Crystal, Symmetry, Case, Functional, Remark, Result
orthorhombic CoAgSi2, "Pmn2_1, orthorhombic", at 1.5 GPa, PBEsol, -, volume per atom 13.6 A^3/atom
cubic NdS (neodymium monosulfide), "Fm-3m, cubic", +2% biaxial strain in the (001) plane, PBE, -, total magnetic moment per atom 1.85 μ_B/atom
m-lithium zirconate, -, -, PBE, -, electron effective mass 0.77 m0
SbVSe4, -, "sheet, -0.8% uniaxial strain in its plane, at right angles to a shortest lattice vector", PBEsol, -, total magnetic moment per atom 0.03 μ_B/atom
triclinic TaNbO5, "P1, triclinic", P1 order with 33% unlike pairs, rSCAN, doubtful: it includes the strain energy of another functional's geometry, E − E(Pm ordering) 2.390 meV/atom
orthorhombic TiPtSi2, "Pmn2_1, orthorhombic", -, PBEsol, -, computed E_gap 0.00 eV
TaVO5, Pmn21, -, PBEsol0, -, computed Eg^dir 4.095 eV
cubic SiC7, "P-43m, cubic", -1% biaxial strain in the (001) plane, PBE, -, theoretical density 3.418 g/cm^3; average nearest-neighbour interatomic distance 1.625 Å; shortest Si–X distance (X in the first shell) 1.756 Å; maximum first-shell Si–neighbour separation r_max 1.756 Å; strain perpendicular to the (001) plane 0.414 %